DFT results

At the PBEsol+D3(BJ) level, Bi2Si2O7 (space group C2/m, No. 12) shows a mean atomic volume of 13.6 Å³ per atom. At the r2SCAN+SOC level, Nb5Ir (space group Cmmm, No. 65) shows a mean atomic volume of 17.2 Å³ per atom.